Calculated properties

scandium indium yttrium nitride (Sc3InYN5) (space group Imm2)
functional: PET-OMAD-S (machine-learned potential)
shear modulus (Hill average): 123.7 GPa
Young's modulus (Hill average): 303.5 GPa
Poisson's ratio (Hill average): 0.226
longitudinal speed of sound in a polycrystal: 7.888 km/s
transverse speed of sound in a polycrystal: 4.691 km/s
elastic Debye temperature: 674.2 K

Ba2N2Te (space group C2/m)
functional: MACE-MPA-0 (machine-learned potential)
shear modulus (Hill average): 11.72 GPa
Young's modulus (Hill average): 31.08 GPa
Poisson's ratio (Hill average): 0.326
longitudinal speed of sound in a polycrystal: 3.057 km/s
transverse speed of sound in a polycrystal: 1.554 km/s
elastic Debye temperature: 167.9 K

Pb5Sn2S5Se2 (space group R3m)
functional: PBEsol
shear modulus (Hill average): 32.49 GPa
Young's modulus (Hill average): 82.22 GPa
elastic constant C11: 99.46 GPa
elastic constant C12: 30.06 GPa
elastic constant C13: 45.42 GPa
elastic constant C33: 84.18 GPa

BaSrGe2O6 (space group Fm-3m)
functional: rigid-ion Morse (force field)
shear modulus (Hill average): 101.9 GPa
Young's modulus (Hill average): 260.1 GPa
Poisson's ratio (Hill average): 0.276
longitudinal speed of sound in a polycrystal: 7.035 km/s
transverse speed of sound in a polycrystal: 3.912 km/s
elastic Debye temperature: 572.5 K

La-Y-Ga-Al compound LaYGa2Al2 (space group P-3m1)
functional: PET-OMat-S (machine-learned potential)
shear modulus (Hill average): 38.34 GPa
Young's modulus (Hill average): 95.05 GPa
elastic constant C11: 146.4 GPa
elastic constant C12: 30.36 GPa
elastic constant C13: 52.29 GPa
elastic constant C33: 53.28 GPa

magnesium zinc chloride (MgZn2Cl6) (space group C2/m)
functional: PET-OMat-S+D3(BJ) (machine-learned potential)
shear modulus (Hill average): 13.59 GPa
Young's modulus (Hill average): 34.75 GPa
Poisson's ratio (Hill average): 0.279

In4AlGaP2Sb4 (space group P1)
functional: PET-OMat-S (machine-learned potential)
shear modulus (Hill average): 25.39 GPa
Young's modulus (Hill average): 64.52 GPa
highest zone-centre vibration of the computed cell: 391.0 cm⁻¹
energy of mixing from In2AlPSb2 and In2GaPSb2 in the Cm structure: 0.097 meV/atom
Poisson's ratio (Hill average): 0.271
Vickers hardness (empirical estimate): 3.834 GPa

AcLaTl2S4 (space group P2/m)
functional: MACE-MPA-0 (machine-learned potential)
shear modulus (Hill average): 18.86 GPa
Young's modulus (Hill average): 48.37 GPa
highest zone-centre vibration of the computed cell: 242.3 cm⁻¹
Poisson's ratio (Hill average): 0.283
longitudinal speed of sound in a polycrystal: 3.202 km/s
transverse speed of sound in a polycrystal: 1.763 km/s

Ta-Mo compound Ta3Mo5 (space group Im-3m)
functional: PET-OMAD-S (machine-learned potential)
shear modulus (Hill average): 71.87 GPa
Young's modulus (Hill average): 195.2 GPa
elastic constant C11: 366.7 GPa
elastic constant C12: 161.2 GPa
elastic constant C44: 56.39 GPa
Poisson's ratio (Hill average): 0.358

HfGeS4 (space group I41/a)
functional: PBEsol
shear modulus (Hill average): 40.61 GPa
Young's modulus (Hill average): 107.6 GPa
elastic constant C11: 178.0 GPa
elastic constant C12: 75.20 GPa
elastic constant C13: 63.51 GPa
elastic constant C33: 163.2 GPa

Sr2Pd (space group Fm-3m)
functional: PBEsol
shear modulus (Hill average): 11.38 GPa
Young's modulus (Hill average): 30.37 GPa
elastic constant C11: 73.28 GPa
elastic constant C12: 9.11 GPa
elastic constant C44: 4.69 GPa
Poisson's ratio (Hill average): 0.334

strontium gold antimonide (Sr2AuSb) (space group Amm2)
functional: vdW-DF3-opt2
shear modulus (Hill average): 18.19 GPa
Young's modulus (Hill average): 47.42 GPa
energy relative to the Fm-3m structure: 59.49 meV/atom
Poisson's ratio (Hill average): 0.303
longitudinal speed of sound in a polycrystal: 3.135 km/s
transverse speed of sound in a polycrystal: 1.665 km/s

RbInAsH (space group P3m1)
functional: PBEsol
shear modulus (Hill average): 17.54 GPa
Young's modulus (Hill average): 43.50 GPa
elastic constant C11: 71.60 GPa
elastic constant C12: 22.37 GPa
elastic constant C13: 15.24 GPa

AgTlGeF6 (space group P312)
functional: SevenNet-0 (machine-learned potential)
shear modulus (Hill average): 4.61 GPa
Young's modulus (Hill average): 12.88 GPa
elastic constant C11: 39.00 GPa
elastic constant C12: 32.47 GPa
elastic constant C13: 12.33 GPa
elastic constant C33: 20.09 GPa

Hg2Zn6S5Se3 (space group P3m1)
functional: PBEsol
shear modulus (Hill average): 24.61 GPa
Young's modulus (Hill average): 65.78 GPa
elastic constant C11: 98.85 GPa
elastic constant C12: 50.27 GPa
elastic constant C13: 44.86 GPa
elastic constant C33: 128.3 GPa

Au2HgSiSSe3 (space group Cm)
functional: PET-MAD-S 1.6 (machine-learned potential)
shear modulus (Hill average): 10.75 GPa
Young's modulus (Hill average): 27.92 GPa
Poisson's ratio (Hill average): 0.298
longitudinal speed of sound in a polycrystal: 2.244 km/s
transverse speed of sound in a polycrystal: 1.203 km/s
elastic Debye temperature: 136.9 K

CsLiTeCl6 (space group P312)
functional: PET-MAD-S 1.6 (machine-learned potential)
shear modulus (Hill average): 8.17 GPa
Young's modulus (Hill average): 20.83 GPa
elastic constant C11: 25.58 GPa
elastic constant C12: 9.82 GPa
elastic constant C13: 10.37 GPa
elastic constant C33: 26.45 GPa

barium nickel zinc arsenide (Ba2NiZnAs2) (space group P-6m2)
functional: PET-OMat-S (machine-learned potential)
shear modulus (Hill average): 27.23 GPa
Young's modulus (Hill average): 67.45 GPa
elastic constant C11: 86.87 GPa
elastic constant C12: 30.30 GPa
elastic constant C13: 21.14 GPa
elastic constant C33: 71.69 GPa

potassium lithium cadmium oxide (KLiCdO2) (space group P3m1)
functional: MACE-MPA-0 (machine-learned potential)
shear modulus (Hill average): 26.52 GPa
Young's modulus (Hill average): 67.86 GPa
elastic constant C11: 81.56 GPa
elastic constant C12: 27.88 GPa
elastic constant C13: 35.86 GPa
elastic constant C33: 104.7 GPa

MgZn3Se2Te2 (space group P3m1)
functional: vdW-DF2
shear modulus (Hill average): 17.52 GPa
Young's modulus (Hill average): 45.50 GPa
elastic constant C11: 61.32 GPa
elastic constant C12: 27.49 GPa
elastic constant C13: 20.81 GPa

Cd6HfO8 (space group Fm-3m)
functional: MACE-MPA-0 (machine-learned potential)
shear modulus (Hill average): 41.85 GPa
Young's modulus (Hill average): 111.5 GPa
elastic constant C11: 157.6 GPa
elastic constant C12: 87.20 GPa
elastic constant C44: 46.97 GPa
highest zone-centre vibration of the computed cell: 570.3 cm⁻¹

Ta-Nb-Ru compound Ta3NbRu4 (space group Imm2)
functional: PET-OMAD-S (machine-learned potential)
shear modulus (Hill average): 62.98 GPa
Young's modulus (Hill average): 174.4 GPa
highest zone-centre vibration of the computed cell: 229.4 cm⁻¹
energy of mixing from TaRu and NbRu in the Cmmm structure: -0.393 meV/atom
Poisson's ratio (Hill average): 0.384
longitudinal speed of sound in a polycrystal: 4.900 km/s

scandium gold tin germanide (Sc4Au4Sn3Ge) (space group P-43m)
functional: PET-OMat-S (machine-learned potential)
shear modulus (Hill average): 40.46 GPa
Young's modulus (Hill average): 105.5 GPa
highest zone-centre vibration of the computed cell: 225.8 cm⁻¹
energy of mixing from ScAuSn and ScAuGe in the F-43m structure: 7.932 meV/atom
Poisson's ratio (Hill average): 0.304
longitudinal speed of sound in a polycrystal: 4.088 km/s

CuAu-type copper indium disulfide
functional: PET-OMat-S+D3(BJ) (machine-learned potential)
shear modulus (Hill average): 24.09 GPa
Young's modulus (Hill average): 65.13 GPa
energy relative to the I-42d structure: -0.12 meV/atom
Poisson's ratio (Hill average): 0.352
longitudinal speed of sound in a polycrystal: 4.677 km/s
transverse speed of sound in a polycrystal: 2.237 km/s